First-principles data

Crystal  Space group  System  Theory  Remark  Result
tetragonal CsMg2Hg2As3  P-4m2  -  r2SCAN+rVV10  -  hole mass (in the ab plane) 0.83 m_e; hole mass (along c) 4.6 m_e
rhombohedral Zr3Co8Ga  R3m  -  DFT (r2SCAN)  -  bulk modulus 162 GPa
trigonal Sr5Nb4O15  P-3c1  -  r2SCAN shifted to the HSE06 gap  -  refractive index at long wavelengths 2.09; electronic permittivity 4.38; refractive index at 589 nm 2.15; birefringence at long wavelengths 0.110; birefringence at 589 nm 0.119; Abbe number 27
monoclinic CdHCl3  P21/m  -  r2SCAN+rVV10  -  electron mass (along b) 0.41 m_e; electron mass (at 2° from [101]) 0.42 m_e; electron mass (at 17° from [10−1]) 0.51 m_e
rhombohedral La4PtAgAu2  R-3m  -  DFT (r2SCAN)  -  bulk modulus 71 GPa
monoclinic Rb3Pb2CeS6  C2/m  -  r2SCAN+rVV10  -  electrons per atom (filled shells, Ce 4f) 1.0; band centre from the Fermi level (filled shells, Ce 4f) -0.99 eV; electrons per atom (filled shells, S 3p) 4.8; band centre from the Fermi level (filled shells, S 3p) -1.69 eV
orthorhombic Ba2PrInSe5  Cmc21  -  r2SCAN+rVV10  4f levels left out  gap slope with pressure -17.0 meV/GPa; calculated gap slope with log volume 0.65 eV; calculated least direct gap slope with log volume 0.65 eV; hydrostatic bulk modulus 38.1 GPa
tetragonal ScRhAu2  P4/mmm  -  DFT (r2SCAN)  -  interband ε2 (3 eV) 21; interband ε2 (5 eV) 5.8
tetragonal Cs2Li2TiS4  P42/mcm  -  r2SCAN+rVV10  -  distance to the next valence band 0.14 eV
tetragonal ordered MgHf0.5Zr0.5  P4mm  -  DFT (r2SCAN)  -  states at the Fermi level 0.51 per eV per atom
L12 Pt3Cu  -  -  DFT (r2SCAN)  -  mean Bader basin volume (Pt) 15.9 Å³; mean Bader basin volume (Cu) 9.8 Å³
monoclinic K2Ag2SnS4  P2/c  119Sn Mössbauer effect  r2SCAN+rVV10  -  isomer shift against CaSnO3 or SnO2 (Sn) 1.33 mm/s; quadrupole splitting (Sn) 0.47 mm/s; field gradient Vzz (Sn) -5.22 ×10²¹ V/m²; field gradient's asymmetry (Sn) 0.69
monoclinic NaTa(AsO4)2  C2/m  -  DFT (r2SCAN)  -  electron density of states mass 2.1 m_e; effective density of conduction states at 300 K 7.8e+19 per cm³; distance to the next conduction band 0.83 eV; hole mass 3.7 m_e; hole density of states mass 10 m_e; effective density of valence states at 300 K 8.5e+20 per cm³
cubic HfIrPdAl  F-43m  -  DFT (r2SCAN)  -  plasma frequency 5.11 eV; rms Fermi velocity 5.68 ×10⁵ m/s; resistivity times mean free path 11.3 ×10⁻¹⁶ Ω m²
Ca2AgZn6  Fm-3m  -  DFT (r2SCAN)  -  nearest neighbours (Ag–Zn) 2.58 Å; nearest neighbours (Ca–Zn) 3.17 Å
AgIn2Ga5  P21/m  -  DFT (r2SCAN)  -  plasma frequency 5.97 eV; rms Fermi velocity 8.41 ×10⁵ m/s; resistivity times mean free path 12.8 ×10⁻¹⁶ Ω m²; lowest plasma frequency 4.70 eV; highest plasma frequency 7.04 eV; resistivity times mean free path along best axis 9.78 ×10⁻¹⁶ Ω m²